{"formula": "a 4-atom Au cluster on bare InP(110)", "case": "lowest form found, unreacted with the surface", "xc": "rev-vdW-DF2", "remark": "the same calculation in r2SCAN+rVV10 missed its lab check; rests on an intact structure that is metastable against reacting with the surface; the flat form isn't level", "binding energy per atom relative to isolated adatoms (positive = bound) [eV]": 0.51, "detachment energy of one atom to an isolated adatom [eV]": 0.59, "E_form per atom (vs. bulk metal) [eV]": 0.49, "E_bind per atom, free-atom reference (positive = stable) [eV]": 2.88, "fragmentation energy, N → 2 + 2 atoms, both fragments adsorbed [eV]": 0.10}
{"formula": "AlSb (F-43m) with a substitutional carbon concentration of 1.1×10²¹ cm⁻³ (6.25% of the antimony sublattice)", "case": "periodically arranged neutral impurities, cell dimensions from r2SCAN+rVV10 for the undoped crystal, no spin-orbit interaction", "xc": "TASK on r2SCAN geometries", "remark": "not checked against measurements", "shift of the lowest split CBM level upon doping [eV]": -0.053, "spectral weight of the lowest level of the split conduction band edge [%]": 80, "change in energy on doping of the second-lowest level arising from the conduction band edge splitting [eV]": 0.490, "fraction of conduction-band-edge spectral weight in the second lowest of the split levels [%]": 9}
{"formula": "amorphous In-Ga oxide (In:Ga = 3:1)", "case": "In atom (bonded to 5 O; 3.52 Å from the defect) at interstitial H (charge -1; as H on metal; nearest metals In at 1.8 Å, In at 2.1 Å, In at 2.3 Å, In at 2.8 Å and In at 3.5 Å)", "xc": "r2SCAN", "remark": "such values missed their lab check, which had only other elements; a learned potential made the glass; usually not the lowest form at this charge", "indium-115 quadrupolar coupling C_Q [MHz]": 238, "asymmetry η_Q of the quadrupole coupling tensor": 0.17}
{"formula": "AlN (0001) face with adsorbed fluorine (F/top-layer Al atomic ratio = 0.75)", "case": "surface Al atom (bonded to 3 N, and to Cl of the adsorbate; 1.8 Å below the adsorbate-free surface's top heavy atom; one of 2 alike) beside intact adsorbed BCl3, coverage 1.00 × 10¹⁴ cm⁻²", "xc": "PBEsol ΔSCF on r2SCAN+rVV10 geometries", "remark": "its lab check passed, but had no case like this; the slab has an unscreened polarization field; the slab's own field lowers the top's lines by roughly 0.55 eV against the substrate's; its calibration, in a metal, may not carry over; a bond of the surface opens", "BE(Al 2p3/2) relative to E_vac of the surface prior to adsorption (single-line experimental calibration) [eV]": 80.13}
{"formula": "regular N atom (as a self-trapping site) near the interface of SiO2 on Si3N4", "case": "6.2 Å from interface 2 in a-Si3N4, coordinated by 3 Si", "xc": "HSE06", "remark": "one site in one model; one charge is only metastable; the glass itself may hold the carrier; the carrier is trapped on other atoms nearby; this method missed its lab check", "trap energy E_T − E_V for the +1/0 transition, with respect to the a-Si3N4 valence band [eV]": -0.03, "thermodynamic transition level (+1/0), energy below the conduction band minimum of amorphous Si3N4 [eV]": 4.48, "trap energy E_T − E_V for the +1/0 transition, with respect to the a-SiO2 valence band [eV]": 2.31, "thermodynamic transition level (+1/0), energy below the conduction band minimum of amorphous SiO2 [eV]": 5.17}
{"formula": "all-amorphous SiO2-on-InGaZnO4 stack", "case": "O atom (bonded to 1 H at 0.99 Å, 1 Si at 1.69 Å and 1 Zn at 2.05 Å; bonded to the added H; 0.2 Å into the amorphous InGaZnO4 from the interface) at an O vacancy with added H and F (charge +2; 0.3 Å into the amorphous InGaZnO4 from the interface) in a stack", "xc": "r2SCAN ΔSCF on HSE06 geometries", "remark": "atoms' shifts narrowly missed their lab check; one small model of the interface; includes a wider rearrangement of the stack", "defect-induced shift in the O 1s binding energy of the same atom [eV]": 2.85}
{"formula": "fourth intermediate in the aqueous cleavage of the Si-P bond of SiF3-PH2 (a cluster model of phosphorus-doped silicon) by water", "case": "3 further explicit waters, in pure water, associative path; at this point: adduct", "xc": "ωB97M-V/SMD//B3LYP-D4", "Wiberg bond index of the Si–P bond to the leaving group": 0.40, "partial charge on the central Si from IAO population analysis [e]": 1.89, "IAO atomic charge on the departing P atom [e]": 0.23}
{"formula": "amorphous InGaZnO4 (cooled at 270 K/ps)", "case": "O vacancy with one H 3.0 Å away (charge 0; as H on metal; the missing O was bonded to 1 In, 1 Ga and 1 Zn; the metals nearest to the vacant site are Zn at 1.7 Å, In at 2.1 Å, Ga at 2.5 Å, Zn at 3.2 Å and Zn at 3.5 Å)", "xc": "HSE06 on r2SCAN geometries", "remark": "not checked against measurements; a learned potential made the glass; this form is never the stable one in HSE06", "standard deviation of the complete electron paramagnetic resonance line shape from hyperfine coupling to indium, gallium and hydrogen nuclei [mT]": 123.0, "standard deviation of the full EPR spectrum due to In, Ga and H hyperfine splittings excluding the largest-contributing nucleus [mT]": 9.8, "spin participation ratio (as a fraction of a cell of about 170 atoms)": 0.041}
{"formula": "HfO2", "sg": "Pca21", "case": "Al on Hf's site next to Ti on Hf's site, in its lowest form at each charge", "xc": "DD-r2SCAN", "remark": "not checked against measurements", "relaxation volume for q = -1, E_F at the VBM [Å3]": -4.9, "relaxation volume in charge state -1 with the Fermi level at the conduction band minimum [Å3]": -6.8, "formation energy shift per percent of tensile biaxial (001) strain, q = -1, at E_F = E_V [meV/%]": 107, "linear coefficient of E_f(ε) for uniaxial stress in the [100] direction, ε > 0 in tension, charge state -1, ε_F at the VBM [meV/%]": -23}
{"formula": "CaF2", "sg": "Fm-3m", "case": "Au migration by the interstitial mechanism, path: the lowest for long-range travel, charge +1", "xc": "r2SCAN", "remark": "not checked against measurements", "activation energy for migration under hydrostatic strain, volume change -1.5% [eV]": 1.009, "activation energy for migration under hydrostatic strain, volume change +1.5% [eV]": 0.859, "activation energy for migration in the most favorable orientation, (001) biaxial strain of -2% [eV]": 0.967, "activation energy for migration in the most favorable orientation, (001) biaxial strain of +2% [eV]": 0.728, "E_m under [110] uniaxial stress at -1% strain (most favourable orientation) [eV]": 0.862, "E_m under [110] uniaxial stress at +1% strain (most favourable orientation) [eV]": 0.851}
{"formula": "amorphous form of In2O3", "case": "O atom (bonded to 4 In; 3.96 Å from the defect) at an O vacancy holding two H (charge +2; as one H on metal and a hydroxyl; the missing O was bonded to 3 In; nearest metals In at 2.2 Å, In at 2.3 Å, In at 2.4 Å, In at 3.2 Å and In at 3.2 Å)", "xc": "HSE06 on r2SCAN geometries", "remark": "such values missed their lab check; a learned potential made the glass", "C_Q(¹⁷O) [MHz]": -1.69}
{"formula": "bare θ-TaN(0001), ending in Ta", "case": "ordered monolayer of the carboxylic acid C13H26O2 (R-COOH → RCOO* + ½ H2, R = dodecyl), 4.48 molecules per nm², 1 per cell", "xc": "optB88-vdW on rev-vdW-DF2 geometries", "remark": "not checked against measurements; noisy by about 0.05 eV", "work function Φ of the uncoated substrate [eV]": 5.26}